Task: estimate the PBEsol result for ScBiO3 [No. 2].
Answer: m_e* 2.03 m0

Q: What does PET-OMat-S (machine-learned potential) give for Pd5In2 [No. 66]?
A: The heat of formation is -0.4 eV atom⁻¹.

Q: What does SevenNet-l3i5 (machine-learned potential) give for Sc3TiSn2N2 [No. 156] (+0.8% equibiaxial strain in (0001))?
A: The energy relative to the unstrained structure is 1.448 meV per atom and the average in-plane stress (tensile positive) is 1.727 GPa.

Q: What does HSE06 give for RuGaCl6 [No. 148]?
A: The highest spin magnetic moment among all atomic sites is 0.804 μ_B.